First-principles data

- α-cristobalite SiO2(101) with 2.4 OSiMe3 and 2.4 OH per nm², O atom (in O2; bonded to O, and to C of the surface; accepting an H bond from O) of reacted O2 (turned into CH3O2 (with CH3 from the slab, on Si)), coverage 0.61 per nm²: r2SCAN ΔSCF on r2SCAN+rVV10 geometries (remark: not checked against measurements; one of several forms of this termination; other products may be lower) O 1s CLS in the initial-state approximation, relative to O bonded to 2 H in an isolated H2O molecule 2.11 eV
- hydroxylated α-Al2O3(0001), with 15.3 bridging OH per nm², O atom (in a molecule with no bond to the surface; bonded to C; accepting 2 H bonds from O) of intact adsorbed acetylacetone (enol), coverage 0.73 per nm²: r2SCAN ΔSCF on r2SCAN+rVV10 geometries (remark: not checked against measurements) initial-state part of the O 1s shift (relative to O bonded to C in gaseous Hacac) 0.15 eV
- m-HfO2(001)/a-SiO2 heterostructure, O atom (bonded to 1 Si at 1.63 Å and 2 Hf at 2.02 to 2.35 Å; 3.3 Å from the defect's centre; at the interface) at an O vacancy (charge -1; spin moment 1 μB; 0.2 Å into the monoclinic HfO2 from the interface) in a stack: PBEsol ΔSCF on HSE06 geometries (remark: atoms' shifts narrowly missed their lab check; one small model of the interface) O 1s core-level shift in the initial-state approximation, referenced to the average over interior sites of defect-free m-HfO2 -0.63 eV, O 1s ΔBE, final-state part (ref. mean line inside defect-free m-HfO2) 0.66 eV
- hydroxyl-covered monoclinic HfO2(-111) with OH densities of 2.3 nm⁻² (terminal) and 2.3 nm⁻² (bridging), O atom (in C9H24HfN3O3; bonded to H and O; donating an H bond to O) of the adsorbed product of the step O-Hf(NEtMe)3* + O3 → O-Hf(NEtMe)2(NMeCHMe-OOOH)* (earlier: Hf(NEtMe)4 binds at O-H and loses NEtMe as HNEtMe), coverage 0.76 per nm²: r2SCAN ΔSCF on r2SCAN+rVV10 geometries (remark: not checked against measurements; the product may have lower forms) O 1s BE shift due to initial-state effects (reference: O attached to one O in an isolated O3 molecule) -0.53 eV
- hydroxyl-terminated hexagonal La2O3(0001) with a surface OH density of 10.0 nm⁻², surface O atom (bonded to 4 La; 3.4 Å below the adsorbate-free surface's top heavy atom) beside the adsorbed product of the step O-H* + MoO2Cl2 → O-MoO2Cl* + HCl, coverage 0.83 per nm²: r2SCAN ΔSCF on r2SCAN+rVV10 geometries (remark: its lab check passed, but had no case like this; one of several forms of this termination; the surface is metastable, as it has a lower form; the substrate's O line converged slowly; the product may have lower forms) O 1s initial-state shift vs. the substrate line -0.36 eV